First-principles data

Task: estimate the DFT-PBE result for ordered CdTe0.75Se0.25 in P-43m, cubic.
Answer: enthalpy of mixing ΔH_mix from the F-43m end members CdTe and CdSe 9.748 meV atom⁻¹

Task: estimate the DFT-PBE result for a neutral antimony vacancy defect (site 3 of 3) in ordered AlAs0.5Sb0.5 in P1, triclinic (24-atom simulation cell).
Answer: average outward movement of the atoms coordinating the defect site -0.215 Å and maximum host-atom displacement 0.817 Å

Q: What does DFT-r2SCAN give for the (11-20) ordered Zr0.5Ti0.5C surface in R-3m, rhombohedral (film 8.0 angstroms in thickness)?
A: The vacuum work function is 3.71 eV.

Q: What does PBE+D3(BJ) give for an antimony-for-arsenic substitution in ordered In0.5Ga0.5P0.75As0.25 in Cmm2, orthorhombic (substituted fraction x = 1/4)?
A: The calculated largest energy gap near the Fermi level is 0.458 eV and the calculated HOMO-LUMO energy gap ΔEHL is 0.458 eV.

Q: What does revTPSS give for the (001) tetragonal rutile SnO2 surface (film 6.4 angstroms in thickness) (remark: doubtful: it includes the strain energy of another functional's geometry)?
A: The surface energy is 1.87 J m-2.

Q: What does DFT-PBE give for GaAl3B2N6 in Cm?
A: The mean separation ⟨d⟩ between aluminum and its 4 closest neighbors is 1.887 Å.

Q: What does DFT-PBEsol give for the (110) ordered Ge0.5Si0.5O2 surface in I4_1md, tetragonal (film 4.3 angstroms in thickness)?
A: The EA is 5.47 eV.

Task: estimate the PW91 result for the (001) FeSb2 surface in Pnnm, orthorhombic (film 4.7 angstroms in thickness) (remark: doubtful).
Answer: vacuum work function 4.17 eV

Task: estimate the rSCAN result for Sb substituting for S (site 3 of 3) in TiMoS3Se in P3m1 (1 in 12).
Answer: density of states N(E) averaged over approximately EF ± 0.4 eV 0.319 states/eV per atom

Task: estimate the MACE-MPA-0 (machine-learned potential) result for Al3In3WO12 in R3, rhombohedral.
Answer: average volume per atom 11.3 Å³ per atom

Q: What does MS2 give for an atomically thin sheet of ordered W0.5Mo0.5SSe in Pm, monoclinic (2 layers thick) (remark: doubtful)?
A: The VBM depth below vacuum is 4.58 eV.

Q: What does DFT-PBE give for the (110) VAl surface in P4/mmm, tetragonal (film 11.3 angstroms in thickness)?
A: The density of states N(E) averaged over approximately EF ± 0.2 eV is 0.719 states/eV per atom.